DFT results

We ran r2SCAN meta-GGA on C4NZr5 in R-3m, No. 166 and found that its London magnetic penetration depth of the defect-free crystal is 58 nm, its clean-limit coherence length (r2SCAN, with any SOC correction) is 1797 nm, its product λ⟨ω²⟩ of EPC constant and mean square phonon frequency in r2SCAN, with any SOC correction is 953 meV² and its ω_log (r2SCAN, with any SOC correction) is 41.1 meV.